First-principles data

Crystal	System	Method	Remark	Energy of adsorption, negative when adsorption is favorable [eV]
Ti(OMe)4 adsorbed on α-cristobalite SiO2(101) with 4.9 single silanols per nm²	coverage 0.61 per nm², intact	RPBE-D3//r²SCAN+rVV10	the same calculation in r2SCAN+rVV10 missed its lab check; counts from the monomer, though the vapour can be largely dimers	-1.09